Crystal; Symmetry; Functional; Remark; ΔEf [eV/atom]
HfZrSn2Se4Te4; C2/m; optPBE-vdW; doubtful: it includes the strain energy of another functional's geometry; -0.59